The reaction C8H11O3Si* + H2O → C8H12O3Si + OH* at a full inhibitor layer of trimethoxy(phenyl)silane (bound by SiPh(OMe)3 + H* → SiC8H11O2* + CH4O; 2.5 per nm²) on amorphous HfO<sub>2</sub> surface with an OH density of 6.7 nm⁻² (simulation cell cross-section 1.19 nm²) was studied in ωB97M-V//r²SCAN+rVV10 (remark: r2SCAN+rVV10 missed its lab check on layers' densities and losses; a higher saddle may lie on the way; an unconfirmed saddle; one patch of a glass that a learned potential made), where its E<sub>TS</sub> − E<sub>IS</sub>, with the adsorbed state as initial state (IS) equals 1.24 eV and its energy of the transition state with respect to the separated reactants equals 0.42 eV.